{"formula": "InTe", "case": "sheet", "xc": "DFT (LDA)", "electron affinity [eV]": 4.39}